DFT results

compound, functional, result
interface of Al₀.₇₅In₀.₂₅N with Ga₀.₉₃₇₅Al₀.₀₆₂₅N on In₀.₁₂₅Ga₀.₈₇₅N(101̄0), HSE06+SOC, calculated band gap E_g of Ga0.9375Al0.0625N 3.07 eV
interface of Al₀.₆₂₅In₀.₃₇₅N with GaN on ZnO(101̄0), HSE06+SOC, calculated band gap E_g of GaN 3.05 eV